[optB88-vdW//rev-vdW-DF2] elementary step IrH(PF3)2* → IrH(PF3)* + PF3* on Si-terminated IrSi(011) (b < a < c setting) (remark: the same calculation in rev-vdW-DF2 missed its lab check): E_TS − E_IS, with the adsorbed reactant as initial state = 1.14 eV
[RPBE//rev-vdW-DF2] surface reaction MoOI3_ads → MoOI2_ads + I_ads on Mo(110) with 8.0 × 10¹⁴ cm⁻² of preadsorbed O, 1.12 nm² cell (remark: the layer rearranges into a higher form than its reference, and a lower one may exist; the barrier may be too high, as the path starts above the reactants' lowest state; the saddle has no imaginary mode on a rigid slab): E_TS − E_IS, with the adsorbed reactant as initial state = 0.65 eV, reverse barrier referenced to the products adsorbed separately = 0.93 eV
[r2SCAN+rVV10//rev-vdW-DF2] breakdown of COH already adsorbed on Al-terminated Al3Ta(110) into OH* and adsorbed C (remark: the same calculation in rev-vdW-DF2 missed its lab check): E_TS − E_IS, with the adsorbed reactant as initial state = 0.39 eV
[rev-vdW-DF2] cyclo[CH(SiI3)CHCHCHCH](ads) → Cp(ads) + SiI3(ads) on the mixed Ru/Si-terminated (110) surface of CsCl-structured RuSi (remark: this method missed its lab check): E_TS − E_IS, with the adsorbed reactant as initial state = 0.67 eV, energy of the activated complex relative to the reactant in the gas phase = -0.93 eV
[RPBE//rev-vdW-DF2] Ta(NH)I4* → Ta(HI)NI3* on the N-terminated ε-TaN(10-11) surface (remark: probably too high; only an estimate, as no saddle converged; the top lies below the separated reactants or products): E_TS − E_IS, with the adsorbed reactant as initial state = 1.51 eV
[rev-vdW-DF2] SiN(CH3)2* dissociation to N(CH3)2* and Si* on NiSi(111) with mixed Ni/Si termination (remark: this method missed its lab check): E_TS − E_IS, with the adsorbed reactant as initial state = 0.31 eV
[RPBE//rev-vdW-DF2] elementary step cyclo[C(CH2)CHCHCHCH]* → cyclo[C(CH)CHCHCHCH]* + H* on the Ir(211) surface: E_TS − E_IS, with the adsorbed reactant as initial state = 0.91 eV, energy of the activated complex relative to the reactant in the gas phase = -1.56 eV
[optB88-vdW//rev-vdW-DF2] reaction Pt(MeCp)(CH3)2* → Pt(MeCp)(CH3)* + CH3* on Pt(111) (remark: the same calculation in rev-vdW-DF2 missed its lab check): E_TS − E_IS, with the adsorbed reactant as initial state = 0.77 eV
[rev-vdW-DF2] dissociation of adsorbed CH3CH2CHCH2 into adsorbed CH3CHCHCH2 and H on Ru(10-15) (remark: this method missed its lab check): E_TS − E_IS, with the adsorbed reactant as initial state = 0.17 eV, energy of the activated complex relative to the reactant in the gas phase = -1.82 eV
[r2SCAN+rVV10//rev-vdW-DF2] dissociation of adsorbed CH3CH2I into adsorbed CH3CHI and H on Rh(111) (remark: the same calculation in rev-vdW-DF2 missed its lab check; only an estimate, as no saddle converged; the slab's lower magnetic state isn't used; further bonds break past the saddle; the top lies below the separated reactants or products): E_TS − E_IS, with the adsorbed reactant as initial state = 0.26 eV, energy of the activated complex relative to the reactant in the gas phase = -1.30 eV
[r2SCAN+rVV10//rev-vdW-DF2] cleavage of bromine from surface-bound SiBr3N(CH3)2, with SiBr2N(CH3)2 and Br both staying adsorbed, on C54-TiSi2(111) terminated by silicon (remark: the same calculation in rev-vdW-DF2 missed its lab check): E_TS − E_IS, with the adsorbed reactant as initial state = 0.67 eV, energy of the activated complex relative to the reactant in the gas phase = -0.07 eV
[optB88-vdW//rev-vdW-DF2] reaction Ta(CH3NCH2)(N(CH3)2)4* → Ta(N(CH3)2)4* + CH3NCH2* on Si-terminated TaSi2(10-12) (remark: the same calculation in rev-vdW-DF2 missed its lab check; an earlier saddle may be higher): E_TS − E_IS, with the adsorbed reactant as initial state = 1.06 eV
[RPBE//rev-vdW-DF2] scission of surface-bound CH3C(C)CH into surface-bound CH3CC and CH on the Al/Ni termination of NiAl(110): E_TS − E_IS, with the adsorbed reactant as initial state = 1.21 eV
[r2SCAN+rVV10//rev-vdW-DF2] surface reaction NH2NH(ads) → NHNH(ads) + H(ads) on the Mo/N-terminated (001) plane of β-Mo2N (remark: the same calculation in rev-vdW-DF2 missed its lab check): E_TS − E_IS, with the adsorbed reactant as initial state = 0.86 eV
[optB88-vdW//rev-vdW-DF2] the reaction Al(C2H5)2I* → Al(C2H5)I* + C2H5* on Al/Sc-terminated Al3Sc(111) (remark: the same calculation in rev-vdW-DF2 missed its lab check; an adsorbate has partly split): E_TS − E_IS, with the adsorbed reactant as initial state = 0.70 eV
[optB88-vdW//rev-vdW-DF2] *SiI3CH3 → *SiI2CH3 + *I on Mo3Si(110) (Si-terminated) (remark: the same calculation in rev-vdW-DF2 missed its lab check): E_TS − E_IS, with the adsorbed reactant as initial state = 0.17 eV, energy of the activated complex relative to the reactant in the gas phase = -2.02 eV